crystal; case; method; remark; (+1/−1) defect level below the bottom of the conduction band [eV]
F on O's site in amorphous InGaZnO4 of low density (5.24 g/cm³); at an O site originally bonded to Ga at 1.81 Å, Ga at 1.86 Å, Zn at 2.00 Å; DFT (r2SCAN); "a learned potential made the glass; not checked against measurements; one site in one model"; -0.83